Calculated properties

According to PBEsol, rhombohedral Mo4Ta3 in R-3m has an average volume per atom of 16 Å3/atom.